Computed values

a-InGaZnO4 obtained at a quenching rate of 3 K ps⁻¹, mean spectrum of 8 random O atoms, pristine, quenched model 1, 1 eV broadening, energies calibrated against the measured ZnO peak; LAK with a full core hole on r2SCAN geometries (remark: such values missed their lab check; a learned potential made the glass); oxygen K-edge photoabsorption onset (defined by σ reaching 0.25 Mb): 532.11 eV; intensity-weighted mean energy of the O K-edge absorption (528–548 eV): 538.46 eV; energy of the sole O K-edge XANES peak: 534.3 eV